DFT results

| compound | space group | system | functional | remark | result |
|---|---|---|---|---|---|
| rhombohedral Co1 F2 Hg1 | No. 166 | magnetic configuration: parallel | DFT (LDA) | - | maximum atom-resolved spin moment 2.407 μB |
| hexagonal Se1 Ti2 | No. 194 | - | DFT-r2SCAN | - | ΔEf -0.82 eV/atom |
| MgCdHg2Se4 | P3m1 | - | optB88-vdW | doubtful: it includes the strain energy of another functional's geometry | ΔEf -0.64 eV/atom |
| triclinic Mg3 Pb2 S4 Se2 Zn1 | No. 1 | - | DFT-r2SCAN | - | ΔEf -1.12 eV/atom |
| rhombohedral cadmium indium oxide (CdIn2O4) | No. 160 | - | DFT-HSE06 | - | theoretical band-gap energy 1.92 eV |
| MgCdRh8Zn4Si2 | I4/mmm | - | DFT-r2SCAN | - | ΔEf -0.59 eV/atom |
| rhombohedral Ag3 Br8 Cu1 | No. 166 | - | PBEsol+D3(BJ) | doubtful: it includes the strain energy of another functional's geometry | ΔEf -0.35 eV/atom |
| tetragonal Hg2 Mg1 Te4 Zn1 | No. 121 | under biaxial strain of +3% in the (001) plane, other dimensions fixed | MACE-MPA-0 (machine-learned potential) | - | ΔE vs. the undeformed cell 14.85 meV per atom; average in-plane normal stress (+ tensile, − compressive) 2.173 GPa |
| tetragonal Co1 Ge1 Pt1 Si1 | No. 99 | - | DFT-PBEsol | - | elastic stiffness c13 162.6 GPa; elastic stiffness c33 303.6 GPa; elastic stiffness c44 93.59 GPa; ν (Hill average) 0.385 |
| tetragonal Al2 Hf2 Ir2 Mn1 Ni1 | No. 115 | - | DFT-PBEsol | - | lowest Γ-point phonon frequency excluding acoustic modes (imaginary reported as negative) 93.40 cm^-1 |
| monoclinic Ca8 Cl8 Se1 Te3 | No. 12 | - | AM05 | doubtful: it includes the strain energy of another functional's geometry | ΔEf -1.86 eV/atom |
| monoclinic Ag2 Cd1 Ge1 Se1 Te3 | No. 8 | - | DFT-HSE06 | - | effective mass of electrons 0.08 m₀ |
| hexagonal Hf1 Y2 Zn12 Zr1 | No. 187 | - | MACE-MPA-0 (machine-learned potential) | - | volume per atom 17.4 A^3/atom |
| tetragonal Cu1 Ru2 Ti3 | No. 139 | ordered I4/mmm structure with 67% unlike-atom pairs | DFT-r2SCAN | - | volumetric mass density 7.844 g/cc; mean nearest-neighbor separation 2.650 angstrom; unit-cell edge length a 4.337 angstrom; c 18.42 angstrom |
| trigonal Sn2 Ta1 Ti3 | No. 164 | - | DFT-r2SCAN | - | unit-cell edge length a 4.694 angstrom; c 5.713 angstrom; volumetric mass density 8.562 g/cc; mean nearest-neighbor separation 2.785 angstrom |
| trigonal Hg1 Pb1 Se1 Te1 | No. 156 | - | PET-OMAD-S (machine-learned potential) | without LO-TO splitting | ω_max(Γ) 144 cm^-1 |